* MnNi2Cl6 (space group C2/m), 2D sheet, number of layers: 1: rev-vdW-DF2 max. atomic spin moment m_s 4.412 μ_B
* chalcopyrite lithium gallium telluride (110) surface, 6.8-Å-thick slab: GLLB-SC calculated E_g (direct) 3.105 eV; vs experiment: bulk LiGaTe2 (chalcopyrite, I-42d): band gap = 2.31 eV